Calculated properties

We ran G₀W₀@r2SCAN on Nb3In2Se4S2 (P-6m2) and found that its G0W0 band narrowing at the Fermi level (r2SCAN starting point) is 7 %, its occupied band width W_occ (G0W0 starting from r²SCAN) is 8.35 eV and its Z(EF) from r2SCAN-based G0W0 is 0.677.
When Nb2InO6 (C2/m) is calculated with G₀W₀@r2SCAN, the G0W0 band narrowing at the Fermi level (r2SCAN starting point) is -10 %, the occupied band width W_occ (G0W0 starting from r²SCAN) is 0.70 eV and the Z(EF) from r2SCAN-based G0W0 is 0.579.
We ran G₀W₀@r2SCAN on Bi3BaK2O9 (P-3m1) and found that its G0W0 band narrowing at the Fermi level (r2SCAN starting point) is -21 %, its occupied band width W_occ (G0W0 starting from r²SCAN) is 14.39 eV and its Z(EF) from r2SCAN-based G0W0 is 0.676.
When Ba2TaNb4O9 (P4/mmm) is calculated with G₀W₀@r2SCAN, the G0W0 band narrowing at the Fermi level (r2SCAN starting point) is -2 %, the occupied band width W_occ (G0W0 starting from r²SCAN) is 9.13 eV and the Z(EF) from r2SCAN-based G0W0 is 0.655.
We ran G₀W₀@r2SCAN on BaCs4I5 (R-3m) and found that its G0W0 band narrowing at the Fermi level (r2SCAN starting point) is -16 %, its occupied band width W_occ (G0W0 starting from r²SCAN) is 0.41 eV and its Z(EF) from r2SCAN-based G0W0 is 0.584.
When LiZr3Te6 (P-31m) is calculated with G₀W₀@r2SCAN, the G0W0 band narrowing at the Fermi level (r2SCAN starting point) is -6 %, the occupied band width W_occ (G0W0 starting from r²SCAN) is 5.48 eV and the Z(EF) from r2SCAN-based G0W0 is 0.66.
When Cs2HgSbBr6 (Fm-3m) is calculated with G₀W₀@r2SCAN, the G0W0 band narrowing at the Fermi level (r2SCAN starting point) is -2 %, the occupied band width W_occ (G0W0 starting from r²SCAN) is 7.29 eV and the Z(EF) from r2SCAN-based G0W0 is 0.661.
We ran G₀W₀@r2SCAN on Hf2Te3 (R-3) and found that its G0W0 band narrowing at the Fermi level (r2SCAN starting point) is 2 %, its occupied band width W_occ (G0W0 starting from r²SCAN) is 6.92 eV and its Z(EF) from r2SCAN-based G0W0 is 0.685.
We ran G₀W₀@r2SCAN on InGe2SbTe5 (P3m1) and found that its G0W0 band narrowing at the Fermi level (r2SCAN starting point) is -5 %, its occupied band width W_occ (G0W0 starting from r²SCAN) is 10.01 eV and its Z(EF) from r2SCAN-based G0W0 is 0.727.
We ran G₀W₀@r2SCAN on Ba2Ta15O32 (R-3) and found that its G0W0 band narrowing at the Fermi level (r2SCAN starting point) is -18 %, its occupied band width W_occ (G0W0 starting from r²SCAN) is 0.09 eV and its Z(EF) from r2SCAN-based G0W0 is 0.656.